{"formula": "KSmF4", "sg": "Pnma", "xc": "r2SCAN", "rms displacement at 298 K (F, a) [Å]": 0.101, "rms displacement at 298 K (F, b) [Å]": 0.097, "rms displacement at 298 K (F, c) [Å]": 0.101}
{"formula": "Mg2ScTaO6", "sg": "R3", "case": "at 600 K", "xc": "r2SCAN", "frequency below which heat is carried in 100 nm grains (50%) [cm-1]": 82, "frequency below which heat is carried in 100 nm grains (90%) [cm-1]": 278}